First-principles data

Calculations on the band of the symmetric N-H stretch of NH2 bonded to Hf (one mode per cell) at the reacting site after the step O-HfBr3* + NH3 → O-HfBr2(NH2)* + HBr (earlier: HfBr4 binds at O-H and loses Br as HBr) on α-cristobalite SiO2(101) with a single-silanol density of 4.9 nm⁻² (A_cell = 1.6 nm²) with HSE06-D3(BJ) (remark: not checked against measurements; the product may have lower forms) yield an out-of-plane IR intensity per cell of 1.8 km/mol.